CuAu-ordered AlGaN2 in P-4m2 (+2% biaxial strain in the (001) plane, other dimensions held) was studied in HSE06@PBE, where its computed Eg equals 3.85 eV.

Within GGA-PBE, Hg2STe in R3m is found to have a computed Eg of 0.00 eV.